DFT results

compound & space group & theory & La spin magnetic moment ms [μB] \\
\hline
La5Si3 & I4/mcm & SCAN & 0.39 \\